Calculated properties

TiSi4C5 (I-4), +3.6% biaxial strain in the (001) plane / r2SCAN meta-GGA / lowest optical phonon at the zone centre (negative if imaginary) 294.8 cm⁻¹ / mean electronic relative permittivity 8.978 / long-wavelength refractive index (mean over directions) 2.996 / birefringence (extraordinary less ordinary index) -0.065
SrCsCO3F (P-6m2) / r²SCAN+D3(BJ)-ATM / lowest optical phonon at the zone centre (negative if imaginary) 91.58 cm⁻¹ / mean electronic relative permittivity 2.456 / long-wavelength refractive index (mean over directions) 1.567 / birefringence (extraordinary less ordinary index) -0.098